First-principles data

- SnZr4InN4 (space group Cm, No. 8): PET-OMAD-S (machine-learned potential) E_form -1.07 eV per atom
- Cd3BeSn2Se6 (space group P3m1, No. 156): DFT-r2SCAN E_form -0.48 eV per atom